{"compound": "AlS", "space_group": "Pnnm", "method": "r2SCAN+rVV10", "crystallographic density D_x [g cm⁻³]": 2.16, "atomization energy per atom [eV/atom]": 4.37}
{"compound": "SrIn2Pb2", "space_group": "I4/mmm, #139", "method": "DFT-PBEsol", "crystallographic density D_x [g cm⁻³]": 7.71, "density of states at the Fermi level [per eV per atom]": 0.54}
{"compound": "MgNiGa", "space_group": "Imma, #74", "method": "DFT-r2SCAN", "crystallographic density D_x [g cm⁻³]": 5.87, "atomization energy per atom [eV/atom]": 3.44, "density of states at the Fermi level [per eV per atom]": 0.30}
{"compound": "Nb3Pt4Sn4", "space_group": "Pmm2", "method": "DFT-r2SCAN", "crystallographic density D_x [g cm⁻³]": 10.53, "atomization energy per atom [eV/atom]": 5.54, "density of states at the Fermi level [per eV per atom]": 0.39}
{"compound": "Ca2CuZn", "space_group": "Amm2, #38", "method": "DFT-r2SCAN", "crystallographic density D_x [g cm⁻³]": 3.48, "energy relative to competing phases [meV per atom]": 4, "atomization energy per atom [eV/atom]": 2.56, "density of states at the Fermi level [per eV per atom]": 0.62}
{"compound": "NaAuCd4As2", "space_group": "R-3m", "method": "DFT-r2SCAN", "crystallographic density D_x [g cm⁻³]": 7.00, "energy relative to competing phases [meV per atom]": 8, "atomization energy per atom [eV/atom]": 2.12, "density of states at the Fermi level [per eV per atom]": 0.11}
{"compound": "SrMgTl2", "space_group": "Fm-3m, #225", "method": "DFT-PBEsol", "crystallographic density D_x [g cm⁻³]": 7.88, "density of states at the Fermi level [per eV per atom]": 0.28}
{"compound": "aluminium tribromide", "space_group": "C2/m, #12", "method": "DFT-r2SCAN", "crystallographic density D_x [g cm⁻³]": 3.88, "energy relative to competing phases [meV per atom]": -334, "atomization energy per atom [eV/atom]": 3.15, "expt.": "AlBr3 (P21/c): cohesive energy 2.95 eV per atom (heats of formation); AlBr3 (monoclinic, P21/c): density 3.2 g/cm³ (298 K)"}
{"compound": "LiBaCl3", "space_group": "Imma, #74", "method": "DFT-r2SCAN", "crystallographic density D_x [g cm⁻³]": 3.49, "atomization energy per atom [eV/atom]": 4.07}
{"compound": "ScRu2In", "space_group": "Fm-3m, #225", "method": "DFT-r2SCAN", "crystallographic density D_x [g cm⁻³]": 9.16, "atomization energy per atom [eV/atom]": 5.06, "density of states at the Fermi level [per eV per atom]": 1.198}
{"compound": "LiNi2Al4", "space_group": "P4/mmm, #123", "method": "DFT-r2SCAN", "crystallographic density D_x [g cm⁻³]": 4.07, "atomization energy per atom [eV/atom]": 4.09, "density of states at the Fermi level [per eV per atom]": 0.342}
{"compound": "Cs2CaF4", "space_group": "I4/mmm, #139", "method": "r2SCAN+rVV10", "crystallographic density D_x [g cm⁻³]": 4.33, "energy relative to competing phases [meV per atom]": -1, "atomization energy per atom [eV/atom]": 4.59}